the gas-phase reaction W(nPr)F5 → WF5 + nPr / a collision-limit estimate on CCSD(T)//PBE0-D3(BJ) (remark: not checked against measurements) / log10 k∞ (s⁻¹), upper bound, 200 °C: -1.0 / log10 k∞ (s⁻¹), upper bound, 300 °C: 2.8 / log10 k∞ (s⁻¹), upper bound, 400 °C: 5.4
the gas-phase reaction NiCl2(thf) → NiCl2 + THF, thf: tetrahydrofuran / a collision-limit estimate on CCSD(T)//PBE0-D3(BJ) (remark: not checked against measurements; the program warned about an electronic state) / log10 k∞ (s⁻¹), upper bound, 200 °C: 3.4 / log10 k∞ (s⁻¹), upper bound, 300 °C: 5.8 / log10 k∞ (s⁻¹), upper bound, 400 °C: 7.4
gas-phase reaction ZnMeCl → ZnCl + Me / a collision-limit estimate on ωB97M-V//PBE0-D3(BJ) (remark: not checked against measurements) / log10 k∞ (s⁻¹), upper bound, 200 °C: -17.1 / log10 k∞ (s⁻¹), upper bound, 300 °C: -11.0 / log10 k∞ (s⁻¹), upper bound, 400 °C: -6.7
gas-phase reaction [Ba(OiPr)2]2 → 2 Ba(OiPr)2 / a collision-limit estimate on ωB97M-V//PBE0-D3(BJ) (remark: not checked against measurements) / log10 k∞ (s⁻¹), upper bound, 200 °C: -3.0 / log10 k∞ (s⁻¹), upper bound, 300 °C: 1.3 / log10 k∞ (s⁻¹), upper bound, 400 °C: 4.3
the gas-phase reaction Hf(CH2Ph)(NMe2)3 → Hf(NMe2)3 + CH2Ph / a collision-limit estimate on CCSD(T)//PBE0-D3(BJ) (remark: not checked against measurements) / log10 k∞ (s⁻¹), upper bound, 200 °C: -13.4 / log10 k∞ (s⁻¹), upper bound, 300 °C: -7.5 / log10 k∞ (s⁻¹), upper bound, 400 °C: -3.4
gas-phase reaction Mo(CO)6 → Mo(CO)5 + CO / a collision-limit estimate on ωB97M-V//PBE0-D3(BJ) (remark: not checked against measurements) / log10 k∞ (s⁻¹), upper bound, 200 °C: 1.7 / log10 k∞ (s⁻¹), upper bound, 300 °C: 4.6 / log10 k∞ (s⁻¹), upper bound, 400 °C: 6.7
gas-phase reaction GaMe(OH)2 → GaMe(OH) + OH / a collision-limit estimate on PBE0-D3(BJ) (remark: not checked against measurements) / log10 k∞ (s⁻¹), upper bound, 200 °C: -28.3 / log10 k∞ (s⁻¹), upper bound, 300 °C: -20.2 / log10 k∞ (s⁻¹), upper bound, 400 °C: -14.5
gas-phase reaction ZnEtCl → ZnEt + Cl / a collision-limit estimate on r2SCAN-D4//PBE0-D3(BJ) (remark: not checked against measurements) / log10 k∞ (s⁻¹), upper bound, 200 °C: -32.6 / log10 k∞ (s⁻¹), upper bound, 300 °C: -24.0 / log10 k∞ (s⁻¹), upper bound, 400 °C: -17.9
gas-phase reaction SnCl3(OMe) → SnCl2(OMe) + Cl / a collision-limit estimate on CCSD(T)//PBE0-D3(BJ) (remark: not checked against measurements) / log10 k∞ (s⁻¹), upper bound, 200 °C: -21.3 / log10 k∞ (s⁻¹), upper bound, 300 °C: -14.6 / log10 k∞ (s⁻¹), upper bound, 400 °C: -9.9
gas-phase reaction ReCp(C2H4)(CO)2 → ReCp(CO)2 + C2H4 / a collision-limit estimate on r2SCAN-D4//PBE0-D3(BJ) (remark: not checked against measurements) / log10 k∞ (s⁻¹), upper bound, 200 °C: -5.8 / log10 k∞ (s⁻¹), upper bound, 300 °C: -1.6 / log10 k∞ (s⁻¹), upper bound, 400 °C: 1.4
the gas-phase reaction HfCl(OMe)3 → HfCl(OMe)2 + OMe / a collision-limit estimate on ωB97M-V//PBE0-D3(BJ) (remark: not checked against measurements) / log10 k∞ (s⁻¹), upper bound, 200 °C: -34.9 / log10 k∞ (s⁻¹), upper bound, 300 °C: -25.4 / log10 k∞ (s⁻¹), upper bound, 400 °C: -18.7
the gas-phase reaction AlF3(NH2Me) → AlF3 + MeNH2 / a collision-limit estimate on r2SCAN-D4//PBE0-D3(BJ) (remark: not checked against measurements) / log10 k∞ (s⁻¹), upper bound, 200 °C: -2.5 / log10 k∞ (s⁻¹), upper bound, 300 °C: 1.1 / log10 k∞ (s⁻¹), upper bound, 400 °C: 3.5